Calculated properties

According to GGA-PBEsol, O10Ti3Zn2Zr (Cm) has a reciprocal of the direction-averaged inverse hole effective mass of 2.901 mₑ.

At the DD-r²SCANH level, a neutral Zn vacancy (site 2 of 3) in Zn6S5Se (P31m) (36-atom cell) shows a calculated maximum bandgap in the neighbourhood of the Fermi energy of 2.723 eV, a calculated occupied-unoccupied gap of 0.000 eV, a net spin magnetization integrated over the cell of 2 Bohr magnetons and a max. atomic spin moment ms of 0.452 Bohr magnetons.

According to HSEsol, the (010) surface of In2Ga2BAs5 (Cm) (7.9 Å film) has an E_vac − E_CBM of 3.88 eV.

At the MACE-MPA-0 (machine-learned potential) level, Co4RhRu3 (Pmm2) shows a formation enthalpy of 0.10 eV/atom.

At the r²SCAN+rVV10+SOC level, neutral S on the Se site (site 3 of 3) in HfSSe3Zr (P-3m1) (48-atom supercell, referenced to the pure elements) (remark: doubtful: it includes the strain energy of another functional's geometry) shows a defect formation energy of -0.47 eV.

According to r²SCAN-L, Ni6TiSi2Ge2 (Amm2) has an average DOS within approximately ±0.4 eV of the Fermi level of 0.572 states/eV per atom.

At the r²SCAN+D3(BJ) level, a two-dimensional structure of PtSSe (C2/m) (1 layer thick) shows a formation enthalpy of -0.38 eV/atom.

At the PET-OMat-S (machine-learned potential) level, Ga2Ru8TaZr5 (P2/m) shows an average volume per atom of 16.4 Å^3/atom.

At the rVV10 level, a S substitutional on Se (site 2 of 4) in BiSb3Se4Te2 (Cm) (1 of 12 replaced) shows a lattice constant a of 7.353 Å, a length of lattice vector b of 4.242 Å, a c-axis lattice parameter of 19.60 Å, a ⟨dNN⟩ (dopant site, 3-fold coordination) of 2.748 Å and a relative change in mean atomic volume of -0.543 %.

At the PET-OMat-S (machine-learned potential) level, the (100) surface of CdHg2Se2Te (Cmc21) (6.6 Å film) shows a surface energy σ of 0.10 J/m2.

According to PET-OMat-S (machine-learned potential), Ca8N4P(001) surface (F-43m) (t_film = 5.2 Å) has a surface energy σ of 0.36 J/m2.

According to AM05, La2MnNZn (P4/mmm) has an average DOS within approximately ±0.4 eV of the Fermi level of 0.736 states/eV per atom and a max. atomic spin moment ms of 2.817 Bohr magnetons.

According to HSE, the neutral Zr self-interstitial in N4NbZr4 (I4/m) (cell size N_atoms = 36) has an average DOS within approximately ±0.4 eV of the Fermi level of 0.289 states/eV per atom.

At the r²SCAN level, BaCuSi (P213) shows a lattice constant a of 6.617 Å, a D_calc of 5.250 g cm⁻³, a mean nearest-neighbor separation of 2.627 Å and a shortest interatomic distance of 2.372 Å.

According to HSE, a Ti substitutional on Zr in Ag2Rb2S2Se2Zr (C2) (1 of 4 replaced) has a calculated maximum bandgap in the neighbourhood of the Fermi energy of 2.698 eV and a calculated occupied-unoccupied gap of 2.698 eV.

At the MS1 level, the (100) surface of Rb2N3I (P4/mbm) (9.3 Å film) shows an E_vac − E_CBM of 0.95 eV.

At the mBEEF level, BiMnSe3(100) surface (P21/m) (t_film = 12.0 Å) shows a total magnetic moment per atom of 0.80 μB/atom.

At the PET-OMat-S (machine-learned potential) level, In substituting for Zn in SrZn2 (P6/mmm) (1 in 24) shows a substitutional energy of -0.14 eV.

At the DFT-LDA level, Cu2Rb2S4Zr(010) surface (C2/m) (t_film = 5.7 Å) (remark: doubtful: it includes the strain energy of another functional's geometry) shows a surface energy σ of 0.72 J/m2.

According to SCAN+rVV10, AlIrMn2 (F-43m) (remark: doubtful: it includes the strain energy of another functional's geometry) has a formation enthalpy of -0.49 eV/atom.

According to GGA-PBEsol, Ba2O6PrSb (R-3) has a max. atomic spin moment ms of 1.772 Bohr magnetons.

According to WC, CoTa(110) surface (Cmcm) (t_film = 12.7 Å) (remark: doubtful: it includes the strain energy of another functional's geometry) has a surface energy σ of 3.06 J/m2.

According to GGA-PBEsol, neutral Co on the Ni site in CoMo2Ni (P4/mmm) (cell size N_atoms = 32) has an average DOS within approximately ±0.4 eV of the Fermi level of 0.912 states/eV per atom, a net spin magnetization integrated over the cell of 0.000 Bohr magnetons and a max. atomic spin moment ms of 0.000 Bohr magnetons.

At the r²SCAN+SOC level, the (10-10) surface of ZrPo (P63/mmc) (9.8 Å film) shows an average DOS within approximately ±0.2 eV of the Fermi level of 0.677 states/eV per atom.

At the r²SCAN level, a Zn substitutional on In in Al4As3InP2 (I-4m2) (1 of 5 replaced) (remark: doubtful: the moment doesn't fit the electron count, so bands are partly filled on this k-mesh) shows a net spin magnetization integrated over the cell of 0.628 Bohr magnetons and a max. atomic spin moment ms of 0.042 Bohr magnetons.

According to HSE06+D3(BJ), a Mg substitutional on Al in AlBrS (C2/m) (1 of 12 replaced) has a calculated maximum bandgap in the neighbourhood of the Fermi energy of 3.205 eV, a calculated occupied-unoccupied gap of 1.110 eV, a net spin magnetization integrated over the cell of 1 Bohr magnetons and a max. atomic spin moment ms of 0.466 Bohr magnetons.

According to r²SCAN, Al substituting for Pt in PtTe2 (P-3m1) (1 in 9) has an average DOS within approximately ±0.4 eV of the Fermi level of 0.300 states/eV per atom.

According to DFT-LDA, BiPtSe (Pmn21) (remark: doubtful: the average over energy may be far from the value at the Fermi level itself, and can even change the other way) has an average DOS within approximately ±0.4 eV of the Fermi level of 0.451 states/eV per atom.

According to r²SCAN, CaFNSr(11-20) surface (R3m) (t_film = 9.0 Å) has an E_vac − E_CBM of 1.68 eV.

At the DFT-LDA level, Si substituting for Hg in stannite Cu2HgGeS4 (I-42m) (1 in 4) (remark: doubtful: the moment doesn't fit the electron count, so bands are partly filled on this k-mesh) shows a calculated occupied-unoccupied gap of 0.000 eV.

According to LDA+SOC, 1T-NbS2 has an average DOS within approximately ±0.4 eV of the Fermi level of 0.539 states/eV per atom.

According to r²SCAN, neutral Te on the Sn site (site 2 of 2) in PbSn3Te4 (Cmmm) (32-atom supercell, referenced to the pure elements) (remark: doubtful) has a defect formation energy of 1.44 eV.